DFT results

| compound | symmetry | method | r2SCAN band gap with spin-orbit coupling [eV] |
|---|---|---|---|
| TaOBrCl2 | C2/m | r²SCAN + SOC | 2.98 |
| C9H9N5O | P-1 | r²SCAN + SOC | 1.72 |